First-principles data

According to r²SCAN+rVV10, CoAuTe4 (P2/m) has a D(EF) with spin-orbit interaction of 0.27 per eV per atom.